First-principles data

With DFT-r2SCAN, we obtain for La-doped antipolar orthorhombic Pbca Hf0.5Zr0.5O2 with 12.5% La on the cation sites and 3.12% charge-compensating O vacancies on the O sites (lattice-matched to the polar phase's (001) plane under +2% biaxial strain, own minimum-energy orientation, cation disorder from a single Hf14Zr14La4O62 SQS) (remark: not checked against measurements; the polar phase is strongly distorted) an energy relative to the polar Pca21 film of -5.5 meV per formula unit. With DFT-r2SCAN, we obtain for La-doped antipolar orthorhombic Pbca HfO2 with 6.25% La on the cation sites and 1.56% charge-compensating O vacancies on the O sites (lattice-matched to the polar phase's (001) plane under -2% biaxial strain, own minimum-energy orientation, cation disorder from a single Hf30La2O63 SQS) (remark: not checked against measurements) an energy relative to the polar Pca21 film of -35.0 meV per formula unit. Calculations on the tetragonal (P42/nmc) phase of HfO2 doped with Be on 3.12% of cation sites, with 1.56% of the O sites vacant for charge compensation (lattice-matched to the polar phase's (001) plane under 0% biaxial strain, own minimum-energy orientation, cation disorder from a single Hf31BeO63 SQS) with DFT (LDA) (remark: the same calculation in r2SCAN+rVV10 missed its lab check; the tetragonal cell is distorted, and is tetragonal only on average) yield an energy relative to the polar Pca21 film of 25.4 meV per formula unit. With DFT-r2SCAN, we obtain for Pbcn-phase HfO2 with Ti substituting 6.25% of the cations (lattice-matched to the polar phase's (001) plane under 0% biaxial strain, own minimum-energy orientation, cation disorder from a single Hf30Ti2O64 SQS) (remark: not checked against measurements) an energy relative to the polar Pca21 film of 24.5 meV per formula unit. With HSE06 on r2SCAN+rVV10 geometries, we obtain for monoclinic (P21/c) Hf0.5Zr0.5O2 with Sr on 3.12% of the cation sites and compensating vacancies on 1.56% of the O sites (clamped to the polar phase's (001) plane at +3% biaxial strain, in its own lowest orientation, one quasi-random Zr16Hf15SrO63 cell) (remark: not checked against measurements) an energy relative to the polar Pca21 film of -111.1 meV per formula unit. With DFT (LDA), we obtain for Y-doped antipolar orthorhombic Pbca HfO2 with 6.25% Y on the cation sites and 1.56% charge-compensating O vacancies on the O sites (lattice-matched to the polar phase's (111) plane under 0% biaxial strain, own minimum-energy orientation, cation disorder from a single Hf30Y2O63 SQS) (remark: not checked against measurements) an energy relative to the polar Pca21 film of -9.9 meV per formula unit. With DFT (LDA), we obtain for indium-doped HfO2 in the polar Pca2_1 phase, In on 6.25% of cation sites with compensating V_O on 1.56% of O sites (lattice-matched to the polar phase's (111) plane under +2% biaxial strain, own minimum-energy orientation, cation disorder from a single Hf30In2O63 SQS) (remark: not checked against measurements) an energy relative to the polar Pca21 film of 0.0 meV per formula unit. Calculations on the tetragonal (P42/nmc) phase of Hf0.5Zr0.5O2 doped with Ca on 6.25% of cation sites, with 3.12% of the O sites vacant for charge compensation (lattice-matched to the polar phase's (001) plane under +2% biaxial strain, own minimum-energy orientation, cation disorder from a single Hf15Zr15Ca2O62 SQS) with DFT-r2SCAN (remark: the same calculation in r2SCAN+rVV10 missed its lab check; the tetragonal cell is distorted, and is tetragonal only on average) yield an energy relative to the polar Pca21 film of -0.6 meV per formula unit. Calculations on the tetragonal (P42/nmc) phase of HfO2 doped with Sc on 12.5% of cation sites, with 3.12% of the O sites vacant for charge compensation (lattice-matched to the polar phase's (111) plane under -2% biaxial strain, own minimum-energy orientation, cation disorder from a single Hf28Sc4O62 SQS) with DFT (LDA) (remark: the same calculation in r2SCAN+rVV10 missed its lab check; the tetragonal cell is distorted, and is tetragonal only on average) yield an energy relative to the polar Pca21 film of -17.9 meV per formula unit. Calculations on polar orthorhombic (Pca21) HfO2 with Er on 6.25% of the cation sites and compensating vacancies on 1.56% of the O sites (clamped to the polar phase's (001) plane at +2% biaxial strain, in its own lowest orientation, one quasi-random Hf30Er2O63 cell) with DFT-r2SCAN (remark: not checked against measurements) yield an energy relative to the polar Pca21 film of -15.6 meV per formula unit. With r2SCAN+rVV10, we obtain for scandium-doped HfO2 in the polar Pca2_1 phase, Sc on 6.25% of cation sites with compensating V_O on 1.56% of O sites (lattice-matched to the polar phase's (001) plane under +2% biaxial strain, own minimum-energy orientation, cation disorder from a single Hf30Sc2O63 SQS) (remark: not checked against measurements) an energy relative to the polar Pca21 film of -15.7 meV per formula unit. With DFT-r2SCAN, we obtain for zinc-doped ZrO2 in the polar Pca2_1 phase, Zn on 3.12% of cation sites with compensating V_O on 1.56% of O sites (lattice-matched to the polar phase's (001) plane under -2% biaxial strain, own minimum-energy orientation, cation disorder from a single Zr31ZnO63 SQS) (remark: not checked against measurements) an energy relative to the polar Pca21 film of -22.7 meV per formula unit. With DFT-r2SCAN, we obtain for o-ZrO2 (Pca2₁, polar) (on a (011) polar-phase template at +2% epitaxial strain, each phase in its own minimum-energy orientation) (remark: not checked against measurements) an energy relative to the polar Pca21 film of 0.0 meV per formula unit. Calculations on HfO2 in the antipolar Pbca structure with a cation-site Ti doping level of 12.5% (lattice-matched to the polar phase's (001) plane under -2% biaxial strain, own minimum-energy orientation, cation disorder from a single Hf28Ti4O64 SQS) with HSE06 on r2SCAN+rVV10 geometries (remark: not checked against measurements) yield an energy relative to the polar Pca21 film of -42.7 meV per formula unit. Calculations on beryllium-doped Hf0.5Zr0.5O2 in the polar Pca2_1 phase, Be on 3.12% of cation sites with compensating V_O on 1.56% of O sites (lattice-matched to the polar phase's (001) plane under -2% biaxial strain, own minimum-energy orientation, cation disorder from a single Zr16Hf15BeO63 SQS) with r2SCAN+rVV10 (remark: not checked against measurements) yield an energy relative to the polar Pca21 film of -25.1 meV per formula unit. With r2SCAN+rVV10, we obtain for HfO2, tetragonal, S.G. P42/nmc, 12.5% of cation sites occupied by Ce (lattice-matched to the polar phase's (111) plane under -2% biaxial strain, own minimum-energy orientation, cation disorder from a single Hf28Ce4O64 SQS) (remark: this method missed its lab check; the tetragonal cell is distorted, and is tetragonal only on average) an energy relative to the polar Pca21 film of 27.5 meV per formula unit. Calculations on polar orthorhombic (Pca21) HfO2 with Gd on 6.25% of the cation sites and compensating vacancies on 1.56% of the O sites (clamped to the polar phase's (001) plane at +2% biaxial strain, in its own lowest orientation, one quasi-random Hf30Gd2O63 cell) with DFT (LDA) (remark: not checked against measurements) yield an energy relative to the polar Pca21 film of -14.3 meV per formula unit. Calculations on polar orthorhombic (Pca21) ZrO2 with uncompensated vacancies on 3.12% of the O sites (clamped to the polar phase's (111) plane at 0% biaxial strain, in its own lowest orientation, Zr32O62 cell) with r2SCAN+rVV10 (remark: not checked against measurements) yield an energy relative to the polar Pca21 film of 0.0 meV per formula unit. With HSE06 on r2SCAN+rVV10 geometries, we obtain for monoclinic (P21/c) Hf0.5Zr0.5O2 with Y on 6.25% of the cation sites and Ta on 6.25% of the cation sites (clamped to the polar phase's (001) plane at +2% biaxial strain, in its own lowest orientation, one quasi-random Hf14Zr14Y2Ta2O64 cell) (remark: not checked against measurements) an energy relative to the polar Pca21 film of -90.6 meV per formula unit. With r2SCAN+rVV10, we obtain for antipolar o-Hf0.5Zr0.5O2 (Pbca) with 3.12% anion-site N doping compensated by V_O on 1.56% of O sites (lattice-matched to the polar phase's (111) plane under 0% biaxial strain, own minimum-energy orientation, cation disorder from a single Hf16Zr16O61N2 SQS) (remark: not checked against measurements) an energy relative to the polar Pca21 film of -11.8 meV per formula unit. Calculations on Al-doped monoclinic HfO2 (P21/c) with Al on 12.5% of cation sites and charge-compensating vacancies on 3.12% of O sites (lattice-matched to the polar phase's (001) plane under -2% biaxial strain, own minimum-energy orientation, cation disorder from a single Hf28Al4O62 SQS) with r2SCAN+rVV10 (remark: not checked against measurements; a more distorted form of the stress-free polar phase is lower) yield an energy relative to the polar Pca21 film of -69.5 meV per formula unit. Calculations on Be-doped antipolar orthorhombic Pbca ZrO2 with 3.12% Be on the cation sites and 1.56% charge-compensating O vacancies on the O sites (lattice-matched to the polar phase's (001) plane under 0% biaxial strain, own minimum-energy orientation, cation disorder from a single Zr31BeO63 SQS) with r2SCAN+rVV10 (remark: not checked against measurements) yield an energy relative to the polar Pca21 film of -10.8 meV per formula unit. Calculations on Gd-doped antipolar orthorhombic Pbca Hf0.5Zr0.5O2 with 12.5% Gd on the cation sites and 3.12% charge-compensating O vacancies on the O sites (lattice-matched to the polar phase's (001) plane under +2% biaxial strain, own minimum-energy orientation, cation disorder from a single Hf14Zr14Gd4O62 SQS) with DFT (LDA) (remark: not checked against measurements) yield an energy relative to the polar Pca21 film of -16.2 meV per formula unit. With DFT-r2SCAN, we obtain for polar orthorhombic Hf0.5Zr0.5O2 (S.G. 29, Pca21), 1.56% O site vacancies, uncompensated (lattice-matched to the polar phase's (111) plane under 0% biaxial strain, own minimum-energy orientation, cation disorder from a single Hf16Zr16O63 SQS) (remark: not checked against measurements) an energy relative to the polar Pca21 film of 0.0 meV per formula unit.